DFT results

r2SCAN predicts that an O atom (bonded to 3 Ga at 1.84 to 1.91 Å) in amorphous indium gallium zinc oxide with an atomic ratio of In:Ga:Zn = 1:2:1 (defect-free, quenched sample 5) (remark: such values missed their lab check; a learned potential made the glass) has an electric quadrupole coupling constant C_Q of the O-17 nucleus of 4.31 MHz and an electric field gradient asymmetry parameter of 0.47. r²SCAN+rVV10 gives the reaction O-H* + O-B(OEt)2* → (O)2B(OEt)* + EtOH (later ligand exchange; following O-H* + B(OEt)3 → O-B(OEt)2* + EtOH; the grafted B is bonded to one O of the surface) on amorphous SiO2 with a surface OH density of 4.1 nm⁻² (1.45 nm² cell) (remark: this method missed its lab check on barriers; one patch of a glass that a learned potential made) an energy barrier of 0.94 eV, an Ea,rev (from adsorbed products) of 0.31 eV and an overall energy barrier including desorption (largest rise from any state to a subsequent one) of 1.04 eV. rev-vdW-DF2 gives a single Si adatom on monolayer 1T-PtSe2 (remark: not checked against measurements; the adatom is metastable, as it's lower once it enters or rearranges the surface) an adsorption energy relative to the free atom (negative = bound) of -2.821 eV. r²SCAN+rVV10 on r²SCAN geometries gives the recoil ejection of HfF from the surface of hydroxylated m-HfO2 (-111) with 2.3/nm² terminal OH and 2.3/nm² bridging OH, subsequently modified by replacing OH with F (3.1/nm²) (kick along the outward normal to the group HfF as a whole, which has 5 Hf-O and 1 Hf-F bonds to the surface and whose Hf lies 1.85 Å below the highest atom, 1.31 nm² cell at 0 K) (remark: not checked against measurements) an unrelaxed binding energy of HfF (cost of removal as a neutral unit, all atoms fixed) of 20.93 eV. r²SCAN ΔSCF on r²SCAN+rVV10 geometries predicts that a surface F atom (bonded to Al, and to Hf of the adsorbate; 0.1 Å below the adsorbate-free surface's top heavy atom; F-Al 1.73 Å, F-adsorbate Hf 2.19 Å) beside reacted HfCl4 (split into Cl3Hf (on F) and Cl (on Al)) on Al2O3(1-102) (α phase), fluorinated, with 8.2/nm² terminal and 8.2/nm² bridging F (coverage 0.82 per nm²) (remark: its lab check passed, but had no case like this; the surface is metastable, as it has a lower form; other products may be lower) has a F 1s core-level binding energy (CLBE, from the surface's pre-adsorption vacuum level, aligned to one measured peak) of 695.30 eV. r2SCAN predicts that an O atom (bonded to 2 In and 2 Zn; 3.30 Å from the defect) at an O vacancy (charge 0; the missing O was bonded to 1 In and 2 Zn; nearest metals Zn at 1.7 Å, Zn at 1.8 Å, In at 1.8 Å, In at 3.2 Å and Ga at 3.5 Å) in amorphous indium gallium zinc oxide with an atomic ratio of In:Ga:Zn = 3:1:2 (remark: not checked against measurements; a learned potential made the glass; with the core hole its sign may differ) has an O 1s BE shift (initial state only) vs. mean O BE of the defect-free film of -0.03 eV and an initial-state ΔBE(O 1s) vs. the same atom without the defect of 0.01 eV. ωB97X-D3(BJ) predicts that the product complex of the gas-phase ligand exchange Mo(N(CH3)2)4 + AlH3 → MoH(N(CH3)2)3 + AlH2(N(CH3)2) (singlet) has an aluminum–nitrogen distance for the bond that the reaction forms of 1.91 Å and a Mayer bond order (MBO) of the Al–N bond created during the reaction of 0.67. r²SCAN+rVV10 gives one He atom in SnO2 glass (at one cell's lowest site, centred 2.7 Å from the nearest atom of the undisturbed glass, closest contact He to O 2.71 Å, at rest) (remark: a learned potential made the glass) a guest harm. vib. freq. (highest, glass fixed) of 230 cm^-1 and a 2nd highest harmonic eigenfrequency of the guest with the glass immobilised of 100 cm^-1. PBEsol on HSE06 geometries predicts that the Fe_Ga-Sn_Ga complex in GaN (gallium nitride) (charge 0, spin 2, about Cs symmetry, nucleus: Fe with 4 N at 2.00 to 2.10 Å, part of the defect and with the most spin) has an integrated spin magnetization in the atom's Voronoi volume of 3.422 electrons. r²SCAN on r²SCAN+rVV10 geometries gives a free-standing (111) film of 5 cation layers cut from cubic P-43m ZrO2 (at -4.5% biaxial strain, bare, held to its symmetry) (remark: not checked against measurements; keeps its phase only while its symmetry is held) a surface energy γ (mean of both faces, relative to the equally strained crystal) of 0.77 J/m^2, a ΔE vs. unstrained bulk m-phase (P21/c) of 426.1 meV per cation and a vacuum level of the positively polarized surface relative to the negatively polarized surface of 0.36 eV. ωB97X-D3(BJ) predicts that the exchange reaction Ti(CH3)2I2(g) + Al(CH3)3(g) → Ti(CH3)3I(g) + Al(CH3)2I(g) has an entropy change of the reaction at 298 K and 1 bar of 16.6 J/(mol K) and a ZPE contribution to the enthalpy of reaction of -2.8 kJ/mol. PBEsol ΔSCF on HSE06 geometries predicts that an O atom (bonded to 3 Zr at 2.11 to 2.23 Å; 4.4 Å from the defect's centre; 3.6 Å into the amorphous ZrO2 from the other interface) at an O vacancy (charge 0; 4.1 Å into the amorphous ZrO2 from the interface) in a stack of a-ZrO2/a-Al2O3 stack (remark: atoms' shifts narrowly missed their lab check; one small model of the interface; includes a wider rearrangement of the stack) has an O 1s core-level shift with respect to the mean binding energy in the interior of a-ZrO2 without the defect of -0.18 eV, an O 1s initial-state shift with respect to the average binding energy in the interior of the amorphous ZrO2 without the defect of -0.04 eV and a final-state shift ΔEFS(O 1s) vs. the mean line inside a-ZrO2 without the defect of -0.14 eV. HSE06 on r²SCAN geometries gives a Ga atom (bonded to 5 O at 1.90 to 1.96 Å) in a-In-Ga-O (cation ratio In:Ga = 1:5) (defect-free, quenched sample 8) (remark: such values missed their lab check; a learned potential made the glass) a ⁷¹Ga NMR quadrupolar coupling parameter C_Q of 15.1 MHz. TASK predicts that Ga_i near the amorphous SiO2/amorphous InGaZnO4 interface, model 2 (2.3 Å into the amorphous SiO2 from interface 2, bonded to 4 O at charge +3, bonded to 1 O at charge +1) (remark: one site in one model; not converged with the cell's size; its depth differs with its charge; the same calculation in HSE06 missed its lab check) has an effective U for charge state +2 of -0.49 eV. PBEsol on r²SCAN+rVV10 geometries predicts that a free-standing Hf0.5Zr0.5O2 slab (parent phase: monoclinic P21/c, orientation: (-111), cation layers: 6) (Hf and Zr in alternate planes, with 2 H2O taken up on each face, doped with 2 La for Hf and 1 O vacancy per 44 Å² cell, dopants in the middle layers) (remark: not checked against measurements; sensitive to the arrangement of H; its sign can depend on which middle layer the dopants took) has a change in vacuum level difference upon doping (initially higher-E_vac face minus initially lower-E_vac face) of -0.29 eV. r²SCAN+rVV10 predicts that the etch step (*Si)2(*SiH)CH + H(g) → (*Si)(*SiH)CH2 + *Si• (H• breaking the C-Si back bond, from the C side; C in place of the reacting Si atom) on (2×1)-reconstructed Si(100) surface with each dimer atom capped by a single H (1.18 nm² cell) has a zero-point energy correction to the reaction energy relative to the separated reactants of 0.27 eV. r2SCAN predicts that an O atom (bonded to 3 Ga at 1.89 to 1.90 Å) in amorphous indium gallium zinc oxide with an atomic ratio of In:Ga:Zn = 1:3:6 (defect-free, quenched sample 7) (remark: such values missed their lab check; a learned potential made the glass) has an electric quadrupole coupling constant C_Q of the O-17 nucleus of 6.11 MHz and an electric field gradient asymmetry parameter of 0.20. HSE06 predicts that Zn_i in GaP (gallium phosphide) (in the lowest form on its migration path) (remark: a rival form or path lies close; not checked against measurements) has a lowest principal value of the force dipole tensor at defect charge q = 0 (positive when it dilates the crystal) of 8.6 eV, a P2 (q = 0), elastic dipole tensor eigenvalue with P1 ≤ P2 ≤ P3 (positive for expansion) of 8.6 eV and a maximum eigenvalue of the elastic dipole tensor Pij for q = 0 (positive = expansive) of 11.3 eV. DD-PBE0 on r²SCAN geometries gives an added Ir atom in a-ZnSnO3 (charge +3, Fermi level at mid-gap, mean over cells' lowest sites) (remark: not checked against measurements; a learned potential made the glass) a solution energy with a gas-phase Ir atom as reference of -6.99 eV. rev-vdW-DF2 on r²SCAN+rVV10 geometries gives the reaction Ta-N + NH3 → Ta-NH2 + H-N of one molecule with one Ta-N bond in Ta3N5 glass (mean over 2 typical bonds) (remark: barely checked against measurements; a learned potential made the glass; probably about 0.2 eV too low, to judge by coupled cluster on molecules; the search is unsure in glasses with a metal; the molecule may have easier ways to react; at some sites the attacked bond doesn't fully break) a transition state energy ETS (referenced to the free gas and pristine glass) of 2.46 eV. PBEsol gives the band of the antisymmetric deformation of CH3 bonded to three Mo (mixed with the umbrella of CH3 bonded to three Mo; the lower in wavenumber of 2 such; one mode per cell) at the reacting site after the step Pt(MeCp)Me3 → Pt(MeCp)Me2* + Me* on adsorbate-free Mo(110) (1.1 nm² cell) (remark: such values missed their lab check in r2SCAN+rVV10; other bonds also changed, which the equation doesn't show; the product may have lower forms) a band position (harmonic approximation) of 1132 cm^-1. HSE06 predicts that W on Ga's site in β-Ga2O3 (C2/m) (charge +1, spin 1, on the Ga site with 6 O at a mean 2.00 Å, about C1 symmetry, nucleus: Ga with 6 O at 1.91 to 2.14 Å, 3.16 Å from the atom with the most spin) (remark: the isotropic part lacks core polarization) has an isotropic hf interaction constant a of ⁶⁹Ga of 72.9 MHz and an anisotropic part (A∥ − a_iso)/2 of the ⁶⁹Ga hyperfine interaction of 1.31 MHz. ωB97X-D3(BJ) gives the exchange reaction PtF6(g) + BCl3(g) → PtClF5(g) + BCl2F(g) a distance between the newly bonded Pt and Cl atoms in the first product of 2.23 Å, a Mayer bond order of the new Pt-Cl bond in the first product of 0.96, a charge on Pt in the first product from Hirshfeld population analysis of 0.91 e, a newly formed B–F bond distance in product 2 of 1.32 Å, a B–F Mayer bond order in the second product (new bond) of 1.27 and a Hirshfeld partial charge q(B) in the second product of 0.25 e. RPBE on r²SCAN geometries gives Pd_Hf in HfC (hafnium carbide) (Fm-3m) (remark: not checked against measurements) a solution energy of Pd relative to bulk Pd and bulk Hf of 5.28 eV.